1. Hf$_4$NbTe$_4$ in I4/m: r²SCAN+rVV10 volume 23.6 A^3/atom